Compound; Symmetry; System; Theory; Remark; Surface energy [J/m^2]; experimental value
monoclinic TaNb3AsP3(010); Cm; 8.4 Å thin film; PBEsol; -; 2.91; -
tetragonal ThSi2(110); I41/amd; 5.8 Å thin film; r2SCAN+SOC; doubtful: it includes the strain energy of another functional's geometry; 0.99; -
rock-salt ScN; Fm-3m; (110) surface, 4.7 Å film; PET-MAD-S 1.6 (machine-learned potential); -; 3.35; -
GdPd2P2; I4/mmm; (100) surface, 6.2 Å film; SevenNet-0 (machine-learned potential); -; 0.83; -
orthorhombic Ru2Ir(100); Immm; 6.8 Å thin film; PBE; -; 2.93; -
zinc blende BN(110); -; 12.8 Å thin film; non-SCC DFTB+LJ (tight binding); -; 1.73; -
orthorhombic Ta2W(100); Fmmm; 8.1 Å thin film; PBE; doubtful: it includes the strain energy of another functional's geometry; 3.07; -
monoclinic Co4Pt2Ni(100); C2/m; 8.5 Å thin film; PBEsol; -; 2.43; -
B2 MgAg(110); -; 9.3 Å thin film; LDA; doubtful: it includes the strain energy of another functional's geometry; 1.04; -
galena (PbS); -; (001) facet, 11.8 Å thin film; PET-OMat-S (machine-learned potential); -; 0.13; -
monoclinic Ga2Al2SiO8(001); C2/m; 14.9 Å thin film; r2SCAN+D4; -; 1.93; -
tetragonal CrB(110); -; 4.1 Å thin film; MACE-MPA-0 (machine-learned potential); -; 3.09; -
NaBiO2; P21/m; (001) surface, 12.9 Å film; SevenNet-0 (machine-learned potential); doubtful: the cells may differ in a second way, such as a distortion that only some of them made, so their differences needn't come from the stated change; -0.46; -
hexagonal SnSiC2(11-20); P63mc; 6.7 Å thin film; PBE; -; 1.71; -
tetragonal ZrCuSiAs(100); P4/nmm; 5.5 Å thin film; LDA; doubtful: it includes the strain energy of another functional's geometry; 2.16; -
rutile TiO2(100); P42/mnm; 6.9 Å thin film; PBEsol; -; 0.94; TiO2 (rutile, P42/mnm): mean surface energy 2.2 J/m² (calorimetry)
trigonal InGaP2(11-20); P3m1; 6.0 Å thin film; r²SCAN; -; 0.71; -
NiAs-type BiNi; P63/mmc; (10-10) surface, 14.2 Å film; PBEsol; -; 0.86; -
orthorhombic Ta2O5(110); Cmmm; 7.4 Å thin film; optB88-vdW; -; 0.86; -
PtNiAl2; P4/mmm; (110) surface, 6.3 Å film; PBEsol; -; 1.48; -
orthorhombic CoPtSi2(100); Pmn21; 6.8 Å thin film; PBEsol; -; 2.20; -
rhombohedral PbSnSSe(11-20); R3m; 8.4 Å thin film; vdW-DF-cx; doubtful: it includes the strain energy of another functional's geometry; 0.45; -
sanmartinite (ZnWO4); -; (001) facet, 5.0 Å thin film; PBE; -; 0.45; -
tetragonal Ir2Pd(100); I4/mmm; 4.1 Å thin film; PBE; -; 2.43; -